First-principles data

We ran rev-vdW-DF2 on Ir(hfac)(CO)2 adsorbed on Ir(211) precovered with 2.2 B per nm² (1.82 nm² cell, hfac: hexafluoroacetylacetonate) and found that its d<sub>min</sub>(Ir–B), adsorbate Ir to surface B is 2.02 Å, its d<sub>min</sub>(Ir_ads-Ir_surf) is 2.71 Å, its d<sub>min</sub>(C–Ir), adsorbate C to surface Ir is 1.94 Å, its r(Ir–C) within the adsorbate is 2.13 Å, its longest carbon-oxygen bond length in the adsorbate is 1.28 Å and its r(Ir–O) within the adsorbate is 2.05 Å.